DFT results

fluorinated monoclinic HfO2(-111), with 18.3 F per nm², surface Hf atom (bonded to 4 F and 4 O; 2.3 Å below the adsorbate-free surface's top heavy atom) beside intact adsorbed HF, coverage 0.76 per nm² by r2SCAN+rVV10 (remark: the surface is metastable, as it has a lower form; a bond of the surface opens) => shortest Hf–F bond length 1.99 Å, maximum bond distance r_max(Hf–F) 2.19 Å, shortest Hf–O bond length 2.09 Å, maximum bond distance r_max(Hf–O) 2.33 Å